DFT results

With LDA, we obtain for the (001) facet of thenardite (Na2O4S) (15.6 Å film) an EA of 2.70 eV.
With LDA, we obtain for the (110) surface of Pb2SSe [P4/mmm] (6.0 Å film) an EA of 3.22 eV.
Calculations on ordered PbS0.75Se0.25 (11-20) [#166] (8.4 Å film) with PBE yield an EA of 3.39 eV.
With PBEsol, we obtain for the (010) surface of InAlPAs [Cc] (12.2 Å film) an EA of 4.16 eV.